Computed values

Formula & Symmetry & Method & Cell volume per atom [Å^3/atom] \\
\hline
Na4Si2As2O3 & P321 & DFT-r2SCAN & 18.4 \\